First-principles data

crystal & system & functional & remark & ΔG‡ at 25 °C (maximum rise in G from the reactants or any prior minimum) [kJ/mol] & log10 of the per-bond transition state theory rate in s⁻¹ at 25 °C in 1 M etchant \\
\hline
the aqueous cleavage of the Si-O bond of SiF3-OH by water (helped by H3PO4) & 3 further explicit waters, etchant at 1 mol/L, associative path & ωB97M-V/C-PCM//B3LYP-D4 & this method missed its lab check & 50.1 & 4.0 \\